As measured, AlSb (F-43m) has a shear modulus of 32.5 GPa (isotropic average). As measured, AlSb (zincblende, F-43m) has a Young's modulus of 79.4 GPa (isotropic polycrystal average). At the PET-OMAD-S (machine-learned potential) level, wurtzite aluminium antimonide shows a GH of 26.80 GPa, a Hill Young's modulus EH of 68.67 GPa and a total energy with respect to the I4̄m2 structure of -159.8 meV per atom. According to DFT-PBE, AlAsInSb [No. 156] (remark: doubtful) has a GH of 25.41 GPa, a Hill Young's modulus EH of 64.85 GPa, a C11 of 85.18 GPa, a C12 of 34.85 GPa, a C13 of 22.94 GPa and a C33 of 102.7 GPa. According to PET-MAD-S 1.6 (machine-learned potential), CN₄Ti₃V₂ [No. 160] has a GH of 150.9 GPa, a Hill Young's modulus EH of 381.0 GPa, a C11 of 456.1 GPa, a C12 of 156.6 GPa, a C13 of 192.5 GPa and a C33 of 412.3 GPa. According to PET-MAD-S 1.6 (machine-learned potential), AsCa₃Cl₃ [No. 221] has a GH of 27.79 GPa, a Hill Young's modulus EH of 67.46 GPa, a C11 of 92.88 GPa, a C12 of 12.48 GPa, a C44 of 21.62 GPa and a ν (Hill average) of 0.214.